Q: What does CCSD(T)//ωB97X-D3(BJ) give for gaseous FeCl2(CO) (name: carbonyldichloroiron) (remark: not checked against measurements; spin-contaminated)?
A: The vertical electron affinity is 1.36 eV, the adiabatic electron affinity (EA_a) is 2.38 eV and the vertical detachment energy of the anion is 3.06 eV.

Task: estimate the ωB97M-V//ωB97X-D3(BJ) result for gaseous TiH2 (name: titanium dihydride) (remark: not checked against measurements; spin-contaminated).
Answer: vertical electron affinity 0.44 eV

Task: estimate the CCSD(T)//ωB97X-D3(BJ) result for gaseous GeMe2I (name: iododimethylgermanium) (remark: not checked against measurements; probably a little low, as the bonds to iodine come out too short).
Answer: vertical electron affinity 1.42 eV and vertical detachment energy of the anion 2.82 eV

Q: What does B2GP-PLYP-D3(BJ)//ωB97X-D3(BJ) give for gaseous Mo(OH)2 (name: dihydroxomolybdenum) (remark: not checked against measurements; spin-contaminated)?
A: The vertical electron affinity is 0.56 eV, the adiabatic electron affinity (EA_a) is 0.72 eV and the vertical detachment energy of the anion is 0.80 eV.

Q: What does r2SCAN-D4//ωB97X-D3(BJ) give for gaseous FeI2(CO)4 (name: tetracarbonyldiiodoiron) (remark: not checked against measurements; probably a little low, as the bonds to iodine come out too short)?
A: The vertical electron affinity is 1.83 eV and the vertical detachment energy of the anion is 3.30 eV.

Q: What does ωB97M-V//ωB97X-D3(BJ) give for gaseous InH2I (name: dihydridoiodoindium) (remark: not checked against measurements; probably a little low, as the bonds to iodine come out too short)?
A: The vertical electron affinity is 0.51 eV and the vertical detachment energy of the anion is 2.01 eV.

Task: estimate the CCSD(T)//ωB97X-D3(BJ) result for gaseous Ni(EtCp) (name: (ethylcyclopentadienyl)nickel) (remark: not checked against measurements).
Answer: vertical electron affinity 0.73 eV

Q: What does B2GP-PLYP-D3(BJ)//ωB97X-D3(BJ) give for gaseous BH2I (name: iodoborane) (remark: not checked against measurements)?
A: The vertical electron affinity is 0.25 eV, the adiabatic electron affinity (EA_a) is 0.47 eV and the vertical detachment energy of the anion is 0.98 eV.